rutile (TiO₂), substitutional Pd on the Ti site (Pd_Ti), charge state -2, spin S = 1, roughly D2h local symmetry
functional: HSE06
total net spin on oxygen atoms: 0.46 electrons
total net spin on palladium atoms: 1.35 electrons
total net spin on titanium atoms: 0.19 electrons